Within WC, the Ga3BN2P2(11-20) surface [P3m1, no. 156] (8.3 Å film) is found to have an ionization potential (IP) of 5.03 eV.